DFT results

MgCd3S4 [P-43m] was studied in LDA (remark: doubtful: it includes the strain energy of another functional's geometry), where its energy of mixing ΔE$_{mix}$ (reference states: CdS and MgS, both in space group F$\bar{4}$3m) equals -0.076 meV atom⁻¹.
cubic CdMg$_{3}$S$_{4}$ [P$\bar{4}$3m] was studied in LDA (remark: doubtful: it includes the strain energy of another functional's geometry), where its energy of mixing ΔE$_{mix}$ (reference states: CdS and MgS, both in space group F$\bar{4}$3m) equals -1.561 meV atom⁻¹.